Simulation summary

r²SCAN+rVV10 run on CuHgGaI6 (copper mercury gallium iodide) (C2) finished: theoretical density = 4.86 g/cm3, energy relative to competing phases = 32 meV per atom, atomization energy per atom = 2.23 eV atom⁻¹